formula, space group, case, theory, remark, γ_surf [J m-2], experiment
RuSeTe, Pmn21, "(100) surface, 7.9 Å film", r2SCAN meta-GGA, doubtful: it includes the strain energy of another functional's geometry, 1.2, -
HfO2, Pca21, "(100) surface, 5.3 Å film", DFT (PBE), -, 1.1, -
Cr2SbTe, #187, "(11-20) facet, 4.0 Å thick", DFT (PBEsol), -, 0.7, -
wurtzite ZnTe, #186, "(10-10) facet, 3.8 Å thick", WC, doubtful: it includes the strain energy of another functional's geometry, 0.3, "ZnTe (F-43m): surface energy = 0.56 J/m² ((110) face, fracture energy, fracture experiments)"
TiCrC2, #166, "(11-20) facet, 8.8 Å thick", DFT (PBEsol), doubtful, 3.1, -
B1 RbCl, -, "(001) facet, 16.3 Å thick", DFT (PBEsol), -, 0.1, -
PbTi3, #194, "(0001) facet, 4.7 Å thick", EAM (force field), -, 0.8, -
Cu3Au-type PdCu3, -, "(111) facet, 8.6 Å thick", PW91, doubtful: it includes the strain energy of another functional's geometry, 1.6, -
In3Al2P3As2, #160, "(11-20) facet, 4.1 Å thick", r²SCAN+D4, doubtful: it includes the strain energy of another functional's geometry, 0.7, -
CrFe2, #164, "(10-10) facet, 3.4 Å thick", DFT (PBEsol), doubtful, 3.3, -
SrSi2, #164, "(11-20) facet, 5.9 Å thick", vdW-DF-cx, doubtful: it includes the strain energy of another functional's geometry, 0.9, -
MnFeNi2, #119, "(100) facet, 7.1 Å thick", r2SCAN meta-GGA, doubtful: it includes the strain energy of another functional's geometry, 2.2, -
Mg3Ru2, P4132, "(001) surface, 7.0 Å film", DFT (PBEsol), doubtful: it includes the strain energy of another functional's geometry, 1.5, -
TiWNi2, P4/mmm, "(110) surface, 5.6 Å film", DFT (PBEsol), -, 2.7, -
ScInN2, R-3m, "(10-10) surface, 4.7 Å film", WC, doubtful: it includes the strain energy of another functional's geometry, 2.6, -
HInO2, #31, "(100) facet, 16.7 Å thick", PBE+D4, doubtful: it includes the strain energy of another functional's geometry, 1.4, -
LiAg2, #164, "(0001) facet, 13.6 Å thick", PBE+D3, -, 1.1, -
wurtzite GaP, -, "(10-10) facet, 6.6 Å thick", PBE+D3(BJ), doubtful: it includes the strain energy of another functional's geometry, 0.9, "GaP (zinc-blende, F-43m): surface energy = 1.9 J/m² ((110) face)"
AlTaCSi, R3m, "(11-20) surface, 4.5 Å film", AM05, doubtful: it includes the strain energy of another functional's geometry, 2.2, -
Cd3S2Se, #44, "(010) facet, 12.6 Å thick", Stillinger-Weber (force field), -, 0.9, -
CrSi2-type TaGe2, -, "(0001) facet, 4.5 Å thick", DFT (PBE), doubtful: it includes the strain energy of another functional's geometry, 1.6, -
HfSn3O8, #65, "(010) facet, 3.4 Å thick", SevenNet-0 (machine-learned potential), -, 1.5, -
rock-salt InP, #225, "(001) facet, 11.1 Å thick", DFT-LDA, doubtful: it includes the strain energy of another functional's geometry, 0.5, "InP (F-43m): surface energy = 0.86 J/m² ((110) face, fracture surface energy)"
GeSb2Se4, #166, "(10-11) facet, 3.5 Å thick", r2SCAN meta-GGA, doubtful: it includes the strain energy of another functional's geometry, 0.3, -
Au2In3Sn, #166, "(10-11) facet, 4.0 Å thick", DFT (PBEsol), -, 0.7, -
scheelite-type AgReO4, -, "(001) facet, 5.7 Å thick", r2SCAN meta-GGA, -, 0.3, -
Zn2SSe, #26, "(010) facet, 20.2 Å thick", SevenNet-l3i5+D3(BJ) (machine-learned potential), -, 0.6, -
rock-salt ScN, #225, "(001) facet, 9.0 Å thick", r2SCAN meta-GGA, doubtful: it includes the strain energy of another functional's geometry, 1.3, -
FeCo4, #12, "(100) facet, 10.7 Å thick", PET-OMat-S (machine-learned potential), -, 2.5, -
CuPt-ordered In2PAs, -, "(11-20) facet, 4.2 Å thick", PET-MAD-S 1.6 (machine-learned potential), -, 0.5, -
TiCuAl2, #31, "(100) facet, 6.2 Å thick", PET-OMAD-S (machine-learned potential), -, 1.7, -
MgZn3S4, #156, "(11-20) facet, 7.7 Å thick", PET-MAD-S 1.6 (machine-learned potential), -, 0.5, -